Simulation summary

r2SCAN+rVV10 run on bare In0.5Ga0.5As(110), surface In atom (bonded to 3 As, and to Cl of the adsorbate; 0.3 Å below the adsorbate-free surface's top heavy atom) beside reacted HCl (split into Cl (on In) and H (on As)), coverage 0.69 per nm² (remark: the alloy is an ordered stand-in; other products may be lower) finished: shortest In–As bond length = 2.63 Å, distance from In to its farthest bonded As neighbor = 2.66 Å, distance from surface In to the bonded Cl atom of the adsorbate = 2.42 Å